Simulation summary

HSE gives silicon diffusion via Si¹⁺-O-Si³⁺ at the +3.2% strained SiO2/Si(110) interface (model C, across 29, Si-O-Si bond angle 144°) a formation energy referenced to the atom in crystalline Si of 2.29 eV, a reaction energy of the hop of 0.870 eV and a migration barrier of 2.24 eV.